h-BN (P63/mmc), Be on B's site next to N on B's site, at the measured lattice, charge 0, spin 1/2, about Cs symmetry, nucleus: Be with 3 N at 1.53 to 1.59 Å, part of the defect, 2.55 Å from the atom with the most spin by DD-PBE0 on HSE06 geometries -> A_iso(⁹Be) 1.11 MHz, ⁹Be anisotropic hyperfine parameter b (A∥ = a + 2b) -0.51 MHz, ⁹Be nuclear quadrupolar coupling constant C_Q 2.33 MHz, site spin magnetisation (Voronoi-cell integration) 0.010 electrons
wurtzite aluminum nitride (P6₃mc, hexagonal), (Be_Al + S_N) complex, charge +1, spin 1/2, about Cs symmetry, nucleus: Be with 2 N at 1.63 Å and 1 S at 2.04 Å, part of the defect, 2.5 Å from the atom with the most spin by r2SCAN on HSE06 geometries -> A_iso(⁹Be) 2.36 MHz, ⁹Be anisotropic hyperfine parameter b (A∥ = a + 2b) -0.59 MHz, ⁹Be nuclear quadrupolar coupling constant C_Q -2.07 MHz, site spin magnetisation (Voronoi-cell integration) 0.007 electrons
4H-SiC (P63mc), Be on Si's site next to Mg on Si's site, 4H polytype, charge 0, spin 1, on the hexagonal site of Si and the hexagonal site of Si, about C1 symmetry, nucleus: Be with 3 C at 1.79 to 1.82 Å, part of the defect, 3.6 Å from the atom with the most spin by PBEsol on HSE06 geometries (remark: may be spin-contaminated) -> A_iso(⁹Be) 0.19 MHz, ⁹Be anisotropic hyperfine parameter b (A∥ = a + 2b) 0.05 MHz, ⁹Be nuclear quadrupolar coupling constant C_Q 1.31 MHz, site spin magnetisation (Voronoi-cell integration) 0.006 electrons
cubic diamond (carbon), (Be_C + Hᵢ) complex, charge 0, spin 1/2, about Cs symmetry, nucleus: Be with 1 H at 1.25 Å and 4 C at 1.58 to 1.87 Å, part of the defect, 1.8 Å from the atom with the most spin by DD-PBE0 on HSE06 geometries (remark: probably depends on the cell's size) -> A_iso(⁹Be) -0.37 MHz, ⁹Be anisotropic hyperfine parameter b (A∥ = a + 2b) -2.64 MHz, ⁹Be nuclear quadrupolar coupling constant C_Q -2.47 MHz, site spin magnetisation (Voronoi-cell integration) 0.072 electrons
hexagonal gallium nitride, (Li_Ga + Beᵢ) complex, charge +1, spin 1/2, about Cs symmetry, nucleus: Be with 3 N at 1.62 to 1.75 Å and 1 Li at 1.93 Å, part of the defect, 3.0 Å from the atom with the most spin by r2SCAN on HSE06 geometries -> A_iso(⁹Be) 0.36 MHz, ⁹Be anisotropic hyperfine parameter b (A∥ = a + 2b) -0.23 MHz, ⁹Be nuclear quadrupolar coupling constant C_Q 2.10 MHz, site spin magnetisation (Voronoi-cell integration) -0.004 electrons